crystal	system	functional	remark	result
formation of Mo(CH3NCH2)(N(CH3)2)3* and H* from Mo(N(CH3)2)4* on the (321) surface of Mo with Al preadsorbed at an areal density of 5.4 nm⁻²	lateral cell area: 1.67 nm²	RPBE//rev-vdW-DF2	the reactant is unbound in this method, so this means little	activation energy from the adsorbed reactant 0.26 eV
a shorted capacitor of polar (Pca21) HfO2 (001) between Mo(110) electrodes	8 cation planes thick, bcc Mo strained to fit the film, abrupt single-domain model, polarization counted from cubic fluorite, with 1 O added for each outermost cation at its top interface, polarized away from the top interface, planes counted from the interface that the polarization points away from	r2SCAN+rVV10	not checked against measurements	average cation Bader charge in cation layer 1 2.64 e; average cation Bader charge in cation layer 2 2.66 e; average cation Bader charge in cation layer 3 2.66 e; average cation Bader charge in cation layer 4 2.66 e; average cation Bader charge in cation layer 5 2.66 e; average cation Bader charge in cation layer 6 2.66 e